Crystal; Case; Functional; Remark; Gallium-71 quadrupolar coupling C_Q [MHz]; η (EFG)
amorphous phase of InGaZnO4 (270 K/ps quench); "Ga atom (neighbours O at 1.77, 1.85, 1.89 and 1.91 Å; nearest metal Ga at 2.98 Å; 2.09 Å from the defect) at an O vacancy (charge +2; the missing O was bonded to 1 In and 2 Ga; nearest metals Ga at 1.6 Å, Ga at 2.1 Å, In at 2.3 Å, In at 3.3 Å and Zn at 3.6 Å)"; HSE06 on r2SCAN geometries; "such values missed their lab check; a learned potential made the glass; includes a lasting rearrangement of the glass"; -29.9; 0.66